Calculated properties

BeCd3Se4 in P-43m; GGA-PBEsol; cell volume per atom: 24.9 A^3/atom
Cr2GaC in R-3m, (11-20) surface, 7.1 Å film; SevenNet-0 (machine-learned potential); E_surf: 2.52 J/m²